{"compound": "a free-standing (101) film of 8 cation layers cut from polar orthorhombic (Pca21) ZrO2", "system": "polar axis c, with 1 × (O replaced by N on the positive face and H⁺ added on the negative face) per 37 Å² cell", "method": "HSE06 on r2SCAN+rVV10 geometries", "remark": "not checked against measurements; sensitive to the arrangement of H; the k-mesh can miss a band edge", "electron affinity E_vac − EC (bulk EC, surface with positive bound polarization charge) [eV]": 1.69, "EA (bulk band edge, negative polar face) [eV]": 1.14}